First-principles data

FeCo5Ge2 (I4/mmm) | MACE-MPA-0 (machine-learned potential) (remark: doubtful: the cell and its end members may not have kept one structure) | ΔE_mix vs. Pm-3m Fe3Ge and Pm-3m Co3Ge -14.36 meV atom⁻¹